Calculated properties

Crystal; Space group; Functional; Remark; Effective mass of electrons [m₀]
BeMg3STe3; #160; PBEsol; -; 0.23
RbCuSe; P63/mmc; PBEsol; -; 0.08
Ca2SCl2; R-3m; r2SCAN+D3(BJ); -; 0.80
Li4Sr3SnGeN6; #8; LAK; -; 0.32
In2GaAl3N6; #156; PBEsol; -; 0.17
K2CdSiSe4; #121; rSCAN; -; 0.24
KBaSb; F-43m; AM05; -; 0.23
AgPSnS4; #74; r2SCAN; doubtful: the gap is so narrow that the bands may be inverted; 0.35
AgPbP; #160; WC; doubtful: the gap is so narrow that the bands may be inverted; 0.07
CdIn2SnO6; #146; MS1; -; 0.18
Mg2ZnCd3Se4Te2; #1; vdW-DF-cx; -; 0.12
SrCaC2O6; #148; SCAN+rVV10; doubtful; 0.79